Within BEEF-vdW (Quantum ESPRESSO, free layers: 2, k points: 12, layers: 4), O2 on a monolayer of Rh on Ir(111), bare (remark: may be unconverged) is found to have a work function before O2 arrives of 5.29 eV. Within the mean of r2SCAN and BEEF-vdW, O₂ on the Re(0001) surface with 1/4 monolayer of preadsorbed oxygen (remark: may be unconverged) is found to have a work function before O2 arrives of 5.23 eV.